DFT results

Within r²SCAN, a (110)-oriented Mg1 Mn1 Te2 surface (space group I-42d, tetragonal) is found to have an ionisation energy of 5.83 eV.
Within r²SCAN, AgZnAl (space group P3m1) is found to have a crystallographic density Dx of 7.00 g/cm³, an energy relative to competing phases of 36 meV atom⁻¹, a cohesive energy (E_coh) of 2.65 eV per atom and an electronic density of states at the Fermi level N(EF) of 0.29 per eV per atom.
Within r²SCAN, a (01-2)-oriented Ba1 Ga2 Se6 Si1 surface (space group P1, triclinic) is found to have a surface energy of 0.46 J/m^2.
Cu2 Ga1 Sc3 (space group P-3m1, trigonal) was studied in r2SCAN+DMFT at 600 K with a fixed double counting, paramagnetic, where its paramagnetic DMFT band gap equals 0.0 eV.